Computed values

[the study of doping limits (r²SCAN+rVV10, against HSE06's band edges)] Ga2SeS in P63mc: Fermi-level limit for hole doping, measured upward from the top of the valence band = -0.56 eV
[the study of doping limits (r²SCAN, against HSE06's band edges)] BiNa2SbO6 in R3, rhombohedral: Fermi-level limit for hole doping, measured upward from the top of the valence band = 1.92 eV, n-type doping limit (E_CBM − E_F) = -0.92 eV
[the study of doping limits (r²SCAN, against HSE06's band edges)] Zn2GeO4 in R-3: Fermi-level limit for hole doping, measured upward from the top of the valence band = 1.37 eV
[the study of doping limits (r²SCAN, against HSE06's band edges)] Zn2SiO4-II: Fermi-level limit for hole doping, measured upward from the top of the valence band = 1.03 eV, n-type doping limit (E_CBM − E_F) = -0.53 eV
[the study of doping limits (r²SCAN+rVV10, against HSE06's band edges)] Y2Ca3Te6 in C2/m, monoclinic: Fermi-level limit for hole doping, measured upward from the top of the valence band = 0.70 eV, n-type doping limit (E_CBM − E_F) = -0.25 eV, lower of the two doping limits, each measured into the gap from its band edge = -0.25 eV
[the study of doping limits (r²SCAN+rVV10, against HSE06's band edges)] Cd4Te3S in I-42m, tetragonal: Fermi-level limit for hole doping, measured upward from the top of the valence band = -0.18 eV, n-type doping limit (E_CBM − E_F) = -0.44 eV
[the study of doping limits (r²SCAN, against HSE06's band edges)] Be4Se3S in P3m1, trigonal: Fermi-level limit for hole doping, measured upward from the top of the valence band = -0.84 eV, n-type doping limit (E_CBM − E_F) = 1.22 eV
[the study of doping limits (r²SCAN, against HSE06's band edges)] Bi2Pt2O7 in Fd-3m: Fermi-level limit for hole doping, measured upward from the top of the valence band = 0.99 eV, n-type doping limit (E_CBM − E_F) = 0.69 eV
[the study of doping limits (r²SCAN+rVV10, against HSE06's band edges)] InS in P-3m1: Fermi-level limit for hole doping, measured upward from the top of the valence band = -0.02 eV, n-type doping limit (E_CBM − E_F) = -0.71 eV
[the study of doping limits (r²SCAN, against HSE06's band edges)] CdCaO2 in R-3m, rhombohedral: Fermi-level limit for hole doping, measured upward from the top of the valence band = 0.40 eV, n-type doping limit (E_CBM − E_F) = -0.12 eV
[the study of doping limits (r²SCAN, against HSE06's band edges)] HfCu2O3 in Cm, monoclinic: Fermi-level limit for hole doping, measured upward from the top of the valence band = 0.46 eV, n-type doping limit (E_CBM − E_F) = 2.28 eV
[the study of doping limits (r²SCAN, against HSE06's band edges)] KCuIn2O4 in P-3m1: Fermi-level limit for hole doping, measured upward from the top of the valence band = -0.37 eV, n-type doping limit (E_CBM − E_F) = 1.05 eV